First-principles data

compound	symmetry	case	theory	remark	result
AlSb	P4/mmm	-	SCAN	doubtful	average DOS within approximately ±0.2 eV of the Fermi level 0.466 states/eV per atom; mean carrier speed at the Fermi energy 9.780 10⁵ m/s
Ga2SSeTe	-	sheet	DFT (LDA)	-	average DOS within approximately ±0.2 eV of the Fermi level 0.256 states/eV per atom
hexagonal NbMoS2Se2	No. 187	-	DFT (PBE)	-	average DOS within approximately ±0.2 eV of the Fermi level 0.460 states/eV per atom
tetragonal TaAg2	No. 139	at 9 GPa	r2SCAN+SOC	-	average DOS within approximately ±0.2 eV of the Fermi level 0.601 states/eV per atom; mean carrier speed at the Fermi energy 6.339 10⁵ m/s
monoclinic NiSbS3	No. 12	-	DFT (LDA)	-	average DOS within approximately ±0.2 eV of the Fermi level 0.486 states/eV per atom
trigonal NbSSe	No. 164	-	GFN1-xTB (tight binding)	-	average DOS within approximately ±0.2 eV of the Fermi level 1.522 states/eV per atom
orthorhombic InGa2TiSb4	No. 25	-	DFT (PBEsol)	doubtful	average DOS within approximately ±0.2 eV of the Fermi level 0.551 states/eV per atom
MnTe	P63/mmc	at 2 GPa	DFT (PBE)	doubtful	average DOS within approximately ±0.2 eV of the Fermi level 0.438 states/eV per atom